Calculated properties

According to TM, MgB2GeO6 (R-3) has a ΔHf of -2.37 eV atom⁻¹.
At the r2SCAN+D3(BJ) level, C2F3N (P21/c) (at 1.5 GPa) (remark: doubtful) shows a harmonic mean of the directional hole effective masses of 5.557 m0.